DFT results

Q: What does a symmetry test for piezoelectricity give for TiSnO₄ in Cmmm?
A: The largest harvesting figure e31,f²/ε is 0.0 GPa, the hydrostatic piezoelectric coefficient is 0.0 pC/N, the largest piezoelectric shear coefficient is 0.0 pC/N and the largest coupling of a shear thickness vibration is 0.0 %.

Task: estimate the a symmetry test for piezoelectricity result for Zn₂(NH₂)F₃ in Pnma.
Answer: largest harvesting figure e31,f²/ε 0.0 GPa, hydrostatic piezoelectric coefficient 0.0 pC/N, largest piezoelectric shear coefficient 0.0 pC/N and largest coupling of a shear thickness vibration 0.0 %